Computed values

WC gives Na4MgCd in I422 a density of states within about 0.2 eV of the Fermi level of 0.454 states/eV per atom.
DFT (PBEsol) predicts that platinum monobismuthide (PtBi) in Pm-3m has a density of states within about 0.2 eV of the Fermi level of 0.418 states/eV per atom, a shear modulus (Hill average) of 21.74 GPa, a Young's modulus (Hill average) of 61.78 GPa, an energy relative to the P63/mmc structure of 231.4 meV/atom, a Poisson's ratio (Hill average) of 0.421 and a longitudinal speed of sound in a polycrystal of 3.151 km/s.
rVV10 predicts that AlNbZr2H6 in Amm2 (at 1.5 gigapascals) has a density of states within about 0.2 eV of the Fermi level of 0.297 states/eV per atom.
DFT (PBE) predicts that SrGa2Al2 in C2/m has a density of states within about 0.2 eV of the Fermi level of 0.247 states/eV per atom.